DFT results

crystal & space group & case & functional & remark & result & experiment \\
\hline
Y$_6$In$_2$N & Fm$\bar{3}$m & V$_{N}^{×}$, N-rich conditions & r2SCAN meta-GGA & - & defect formation energy 3.98 eV & - \\
Fe$_6$SiB$_2$ & Immm & (100) surface & r2SCAN meta-GGA & - & electron work function 3.92 eV & - \\
tungsten diselenide & P6$_3$/mmc & - & HSE06+D3 & - & theoretical direct gap E$_g$^dir 2.12 eV; mass density 10.00 g/cm3; energy above the convex hull of competing phases -637 meV/atom & smallest direct gap 1.73 eV (2H), density 9 g/cm³ (hexagonal) \\
Sr2InReO6 & P21/c & (100) surface & r2SCAN meta-GGA & - & ionization potential (IP) 3.63 eV & - \\
Ta$_4$N$_5$ & I4/m & - & r2SCAN meta-GGA & - & net magnetization 0.00 μ_B/atom & - \\
Ta$_4$GaC$_3$ & P6$_3$/mmc & NSP calculation & r2SCAN meta-GGA & - & volume 12.7 A^3/atom & - \\
CaAsS$_3$ & P2$_1$/c & - & r²SCAN+rVV10 & - & volume 22.9 A^3/atom & - \\
Mn2Si & I4/mmm & - & r2SCAN meta-GGA & - & heat of formation -0.20 eV/atom & - \\
Ti$_3$Se & Cmcm & - & the RPA on the volume (on r²SCAN's orbitals) & - & equilibrium volume V$_0$ within the random phase approximation (RPA) 16.42 A^3/atom & - \\
La$_3$Cu$_4$ & Immm & - & r2SCAN meta-GGA & the magnetic order is undecided & net magnetization 0.09 μ_B/atom & - \\
wolframite-type gallium tantalate & - & Zn$_{i}$ & the study of a defect (r²SCAN, against HSE06's band edges, with one trapped carrier's self-interaction removed) & - & defect formation energy E$_f$ (E$_F$ at midgap, most favorable chemical potentials) 0.40 eV; interstitial formation energy at mid-gap (elemental reference) 0.40 eV & - \\
weberite-type Ag2NiCrF7 & Imma & - & r²SCAN+U & the magnetic order is undecided & largest local moment 2.39 μB; magnetization 0.08 T; lowest energy among non-FM spin configurations, referenced to FM -3 meV per magnetic atom & - \\
AgBiOTe & P4/nmm & (102) surface & r2SCAN meta-GGA & - & electron work function 4.02 eV & - \\
LiCaSnN & I4mm & - & r²SCAN+rVV10 & - & volume 17.2 A^3/atom & - \\
Sc3AlB4 & Pmmm & - & r2SCAN meta-GGA & - & volume 12.2 A^3/atom & - \\
3R-NbSe2 & R3m & - & r²SCAN+rVV10 & - & sliding barrier ΔE$_{slide}$ 1.56 meV/Å²; interlayer sliding barrier (at the harder gap if there are two) 1.56 meV/Å² & - \\
HfNb$_5$C$_6$ & C2/m & S$_{i}$ & r2SCAN meta-GGA & - & change in total magnetic moment of the cell on adding one S atom 0.00 μB & - \\
CrTaSe5 & P21/m & - & r²SCAN+rVV10 & the magnetic order is undecided & largest local moment 2.82 μB; magnetization 0.22 T; magnitude of the spin polarisation P at the Fermi energy 34 %; lowest energy among non-FM spin configurations, referenced to FM 2 meV per magnetic atom & - \\
ScGa7Al24N32 & Cm & (010) surface & r2SCAN meta-GGA & - & surface energy σ 2.40 J/m2 & - \\
Ti2VO4 & Fdd2 & (100) surface & r²SCAN+U+rVV10 & - & surface energy σ 1.85 J/m2 & - \\
Ni$_7$Ge$_4$ & Imm2 & - & r2SCAN meta-GGA & - & elongation of the crystal's equilibrium form 1.1; flatness of the minimum-surface-energy crystal shape 1.01; relative area of the most exposed facet family in the Wulff construction 35 %; Wulff-shape surface energy Σγ_hkl A$_{hkl}$/ΣA_hkl 1.499 J/m2; ΔE$_f$ (5 nm particle) -0.100 eV/atom; sphericity of the equilibrium crystal shape 0.96 & - \\
HfZr$_3$C$_2$ & R$\bar{3}$m & - & r²SCAN+rVV10 & - & bulk modulus B$_0$ 141 GPa & - \\
Pb5Zr4TiO15 & Cm & - & r2SCAN meta-GGA & - & mass density 7.80 g/cm3; energy above the convex hull of competing phases 34 meV/atom; cohesive energy E$_c$ 6.04 eV/atom & - \\
Cd$_2$SnSiAs$_4$ & I$\bar{4}$ & Ge$_{As}$ & the study of a defect (r²SCAN+rVV10, along one configuration coordinate) & - & Huang-Rhys factor of the defect 6.0; width of the acceptor-related luminescence band at room temperature 0.21 eV & - \\